{"compound": "monoclinic HfO2(-111) hydroxylated to 2.3 bridged and 2.3 terminal OH groups/nm²", "system": "surface O atom (bonded to H and Hf, and to Hf of the adsorbate; donating an H bond to N; 0.1 Å above the adsorbate-free surface's top heavy atom) beside intact adsorbed Hf(NEt2)4, surface coverage 0.57 nm⁻²", "method": "r2SCAN ΔSCF on r2SCAN+rVV10 geometries", "remark": "its lab check passed, but had no case like this; at best metastable, as a reacted form is lower", "BE(O 1s) relative to E_vac of the surface prior to adsorption (single-line experimental calibration) [eV]": 535.74, "O 1s BE shift from the substrate signal [eV]": 0.54, "O 1s XPS shift due to initial-state effects, measured from the substrate's own peak [eV]": -0.06, "final-state term of ΔEB(O 1s) relative to the substrate peak [eV]": 0.60}